transition-state theory on rev-vdW-DF2//r²SCAN+rVV10 gives MoCl5 adsorbed on a full inhibitor layer of pyridine (bound by pyridine → C5H4N* + ½ H2; 4.7 per nm²) on pristine W(110) (A = 1.48 nm² per cell) (remark: not checked against measurements; each molecule is taken to wait as the bound ion; the adsorbed precursor is ionized, so this holds only at about one per cell; with estimated vibrations) a k_B T² d ln k_des/dT for molecular desorption at 400 °C of 1.65 eV, a lg(k_des/s⁻¹), molecular desorption, T = 250 °C of 0.9, a lg(k_des/s⁻¹), molecular desorption, T = 400 °C of 4.5 and a lg(k_des/s⁻¹), molecular desorption, T = 550 °C of 6.7. transition-state theory on optB88-vdW//r²SCAN+rVV10 predicts that acetylacetone (enol) adsorbed on amorphous SiO2 with 4.1 OH per nm² (1.45 nm² cell) (remark: not checked against measurements; one patch of a glass that a learned potential made; the slab has a lower form) has a k_B T² d ln k_des/dT for molecular desorption at 250 °C of 1.23 eV, a lg(k_des/s⁻¹), molecular desorption, T = 150 °C of 3.5, a lg(k_des/s⁻¹), molecular desorption, T = 250 °C of 6.3, a lg(k_des/s⁻¹), molecular desorption, T = 350 °C of 8.2 and a lg(k_des/s⁻¹), molecular desorption, T = 450 °C of 9.5. transition-state theory on optB88-vdW//r²SCAN+rVV10 predicts that MoCl5 adsorbed on a full inhibitor layer of 3-hexyne (bound by hexyne → C6H9* + ½ H2; 3.2 per nm²), less one molecule per cell, on pristine Ru(0001) (A = 1.57 nm² per cell) (remark: not checked against measurements; with estimated vibrations) has a k_B T² d ln k_des/dT for molecular desorption at 400 °C of 2.12 eV, a lg(k_des/s⁻¹), molecular desorption, T = 250 °C of -1.8, a lg(k_des/s⁻¹), molecular desorption, T = 400 °C of 2.8 and a lg(k_des/s⁻¹), molecular desorption, T = 550 °C of 5.6. transition-state theory on ωB97M-V//r²SCAN+rVV10 gives tricarbonyl(trimethylenemethane)ruthenium adsorbed on a full inhibitor layer of benzotriazole (bound by benzotriazole + NH2* → C6H4N3* + NH3; 3.4 per nm²) on a-Si3N4 with an areal density of 4.3 per nm² for NH2 and 4.3 per nm² for NH (A = 1.16 nm² per cell) (remark: not checked against measurements; one patch of a glass that a learned potential made; the slab has a lower form; with estimated vibrations) a k_B T² d ln k_des/dT for molecular desorption at 250 °C of 0.57 eV, a lg(k_des/s⁻¹), molecular desorption, T = 150 °C of 10.7, a lg(k_des/s⁻¹), molecular desorption, T = 250 °C of 12.1 and a lg(k_des/s⁻¹), molecular desorption, T = 350 °C of 12.9. transition-state theory on rev-vdW-DF2//r²SCAN+rVV10 predicts that HfCl4 adsorbed on a full inhibitor layer of ethanol (bound by EtOH + OH* → C2H5O* + H2O; 5.9 per nm²) on a-HfO2 with an OH site density of 6.7 sites/nm² (A = 1.19 nm² per cell) (remark: not checked against measurements; one patch of a glass that a learned potential made; with estimated vibrations) has a k_B T² d ln k_des/dT for molecular desorption at 250 °C of 0.37 eV, a lg(k_des/s⁻¹), molecular desorption, T = 150 °C of 12.1 and a lg(k_des/s⁻¹), molecular desorption, T = 250 °C of 12.9. transition-state theory on HSE06-D3(BJ)//r²SCAN+rVV10 predicts that bis(cyclopentadienyl)dihydridomolybdenum adsorbed on a full inhibitor layer of aniline (bound by aniline + OH* → C6H6N* + H2O; 4.5 per nm²), less one molecule per cell, on a-Al2O3 with an OH site density of 7.2 sites/nm² (A = 1.11 nm² per cell) (remark: not checked against measurements; one patch of a glass that a learned potential made; the slab has a lower form; with estimated vibrations) has a k_B T² d ln k_des/dT for molecular desorption at 250 °C of 0.65 eV, a lg(k_des/s⁻¹), molecular desorption, T = 150 °C of 9.3, a lg(k_des/s⁻¹), molecular desorption, T = 250 °C of 10.8 and a lg(k_des/s⁻¹), molecular desorption, T = 350 °C of 11.8. transition-state theory on optB88-vdW//r²SCAN+rVV10 gives methoxo(methyl)bis(methylcyclopentadienyl)hafnium adsorbed on a full inhibitor layer of pyridine (bound by pyridine → C5H4N* + ½ H2; 4.7 per nm²) on pristine Cu(111) (A = 1.48 nm² per cell) (remark: not checked against measurements; with estimated vibrations) a k_B T² d ln k_des/dT for molecular desorption at 250 °C of 0.77 eV, a lg(k_des/s⁻¹), molecular desorption, T = 150 °C of 9.5, a lg(k_des/s⁻¹), molecular desorption, T = 250 °C of 11.3 and a lg(k_des/s⁻¹), molecular desorption, T = 350 °C of 12.5. transition-state theory on optB88-vdW//r²SCAN+rVV10 gives N,N-dimethylaniline adsorbed on pristine (100) surface of TiN (A = 1.16 nm² per cell) (remark: not checked against measurements) a k_B T² d ln k_des/dT for molecular desorption at 250 °C of 1.31 eV, a lg(k_des/s⁻¹), molecular desorption, T = 150 °C of 2.9, a lg(k_des/s⁻¹), molecular desorption, T = 250 °C of 6.0, a lg(k_des/s⁻¹), molecular desorption, T = 350 °C of 8.0 and a lg(k_des/s⁻¹), molecular desorption, T = 450 °C of 9.4.